{"compound": "Pd(111) (clean surface)", "system": "surface Pd atom (bonded to H and 9 Pd, and to B of the adsorbate; 0.1 Å above the adsorbate-free surface's top heavy atom; one of 2 alike) beside reacted B2H6 (split into B2H5 (on Pd) and H (on Pd)), surface coverage 0.95 nm⁻²", "method": "r²SCAN on r²SCAN+rVV10 geometries", "remark": "other products may be lower", "ground-state partial charge on Pd from Bader analysis [e]": 0.02, "Bader charge of Pd with the core hole (hole charge included) [e]": 0.19}